DFT results

TaLiO₃ in Cmcm, -3% biaxial strain in the (100) plane, other dimensions held / PET-OMAD-S (machine-learned potential) (remark: without LO-TO splitting) / highest optical phonon frequency at Γ: 920 cm⁻¹
ordered Sr₀.₅Ca₀.₅NbO₃ in P4/mmm / LDA / volume per atom: 13 Å^3/atom